Computed values

Crystal; Space group; Functional; Electronic density of states near the Fermi level (within about 0.4 eV) [states/eV per atom]; Enthalpy of mixing ΔH_mix from the P4/mmm end members ScIn and LuIn [meV atom⁻¹]
intermetallic Lu3ScIn4; I4/mmm, No. 139; r²SCAN+SOC; 0.694; 5.309